Computed values

Rb2AuInI6 [Fm-3m] | SCAN (remark: doubtful: it includes the strain energy of another functional's geometry) | formation energy: -1.01 eV per atom
Ce2TeI2, sheet | revPBE | net magnetic moment: 0.45 μB per atom